Calculated properties

PET-OMAD-S (machine-learned potential) run on trigonal HfNbCGe in P-3m1, trigonal finished: formation energy per atom = -0.76 eV atom⁻¹
MACE-MPA-0 (machine-learned potential) run on cubic Mg3Ni3P4 in P-43m, cubic finished: polycrystalline longitudinal sound velocity = 5.854 km s⁻¹, transverse wave speed cT in a polycrystalline solid = 2.648 km s⁻¹, Debye temperature from elastic wave velocities = 348.6 K
PET-OMat-S (machine-learned potential) run on orthorhombic YCrB4 in Cmmm, orthorhombic (remark: without LO-TO splitting) finished: highest-frequency Γ mode without LO–TO splitting = 914 1/cm
DFT-PBEsol run on monoclinic SrBiO3 in P2_1/c, monoclinic, +3% biaxial strain in the (010) plane, other dimensions held finished: effective mass of electrons = 0.42 mₑ
PET-OMat-S (machine-learned potential) run on tetragonal Fe6IrPdAl8 in I4/mmm, tetragonal finished: formation energy per atom = -0.47 eV atom⁻¹
r2SCAN+rVV10 run on tetragonal WPtNi2Ge2 in P4mm, tetragonal finished: formation energy per atom = -0.09 eV atom⁻¹
HSEsol run on Cd2SnMgO4 in Imm2 finished: calculated band gap = 0.98 eV
WC run on CmPt2 in Fd-3m, +1% uniaxial strain along [111] finished: magnetic moment per atom = 2.31 μB/atom